First-principles data

tetragonal LaPt₄ in I4/mmm, tetragonal was studied in LAK, where its formation enthalpy equals -0.65 eV per atom.